Computed values

YNi4Zn8 (C2/m), neutral C interstitial, 26-atom cell, from the pure elements | HSE06 (remark: doubtful: it includes the strain energy of another functional's geometry) | formation energy 2.27 eV
MgAu5Ag2 (C2/m, no. 12), neutral Ag-on-Mg antisite, vs. pure elements, 32 atoms/cell | HSE06 (remark: doubtful: it includes the strain energy of another functional's geometry) | formation energy 1.45 eV